Calculated properties

- monoclinic ZrO₂ (P2₁/c), yttrium substitutional on zirconium neighboring an yttrium substitutional on zirconium (YZr–YZr), charge -1, spin 1/2, about C1 symmetry, nucleus: Zr with 7 O at 2.06 to 2.24 Å, 2.12 Å from the atom with the most spin: PBEsol on HSE06 geometries (remark: this charge is never the stable one; the isotropic part lacks core polarization) axial ⁹¹Zr hyperfine coupling b (A∥ = a + 2b) 0.31 MHz